First-principles data

DD-PBE0 on HSE06 geometries run on α-quartz SiO2, Hf on the Si site neighboring P on the Si site (Hf_{Si}–P_{Si}), charge 0, spin 1/2, about C1 symmetry, nucleus: O with 1 Si at 1.63 Å, 1 P at 1.73 Å and 1 Hf at 2.82 Å, 1.73 Å from the atom with the most spin (remark: this charge is never the stable one) finished: isotropic ¹⁷O hyperfine coupling a = -168 MHz, axial ¹⁷O hyperfine coupling b (A∥ = a + 2b) = -28.1 MHz, quadrupole coupling eQVzz/h of ¹⁷O = -6.12 MHz, net spin on the atom (in its Voronoi cell) = 0.174 electrons
DFT-HSE06 run on ferroelectric orthorhombic HfO2, Al on the Hf site neighboring N on the O site (Al_{Hf}–N_{O}), charge +3, spin 1/2, on the O site with 3 Hf at a mean 2.10 Å, about C1 symmetry, nucleus: O with 1 N at 1.32 Å and 2 Hf at 2.16 to 2.52 Å, 1.32 Å from the atom with the most spin (remark: the electron may be partly the host's own) finished: isotropic ¹⁷O hyperfine coupling a = -23.6 MHz, axial ¹⁷O hyperfine coupling b (A∥ = a + 2b) = -41.2 MHz, quadrupole coupling eQVzz/h of ¹⁷O = -11.6 MHz, field-gradient asymmetry η = 0.33, net spin on the atom (in its Voronoi cell) = 0.225 electrons, net s spin on the atom (in its PAW sphere) = 0.004 electrons